First-principles data

PBE+D3(BJ) gives Pt₂TiS₂Se₄ (P3m1, #156) a density of states N(E) averaged over approximately EF ± 0.4 eV of 0.297 states/eV per atom.